PET-MAD-S 1.6+D3(BJ) (machine-learned potential) run on GaScYN3 in Cm, no. 8, (001) plane strained biaxially by +1.5% finished: energy relative to the unstrained cell = 6.048 meV/atom, mean in-plane stress, positive in tension = 5.291 GPa